{"formula": "Ba2GeO4", "sg": "P21/c, monoclinic", "case": "F_O, 4e site (0.3, 0.51, 0.07)", "xc": "HSE", "(+/-) thermodynamic transition level above the valence band edge [eV]": 3.92, "(+/-) thermodynamic transition level below the conduction band edge [eV]": 1.90}
{"formula": "AuGaI2Br2", "sg": "P1, triclinic", "xc": "r2SCAN+rVV10", "E_hull [meV atom⁻¹]": 63, "cohesive energy per atom [eV atom⁻¹]": 2.59, "D_calc [g/cm³]": 5.33, "formation energy with SOC [eV atom⁻¹]": -0.453}
{"formula": "monoclinic ZnSiO3 pyroxene", "case": "(110) face, outermost layer O (out of SiO2), subsurface SiO (out of SiO2) and O", "xc": "r²SCAN", "energy of occupied surface states above the valence band maximum [eV]": 0.83, "depth of empty surface states below the conduction band minimum [eV]": 0.11, "mean in-plane tensile surface stress [N/m]": 0.9}
{"formula": "MgIn2S4", "sg": "Fd-3m", "case": "interstitial H", "xc": "DD-RSH-CAM", "(+/-) thermodynamic transition level above the valence band edge [eV]": 2.64, "(+/-) thermodynamic transition level below the conduction band edge [eV]": 0.68}